Calculated properties

With r²SCAN, we obtain for a Ga atom (bonded to 4 O at 1.78 to 1.92 Å) in InGaZnO4 (amorphous, quench rate = 270 K/ps) (quenched structure 1, no defects) (remark: such values missed their lab check; a learned potential made the glass; the sign means little, as η is near 1) a quadrupole interaction constant C_Q of the ⁷¹Ga nucleus of -18.2 MHz and an electric field gradient asymmetry parameter of 0.91.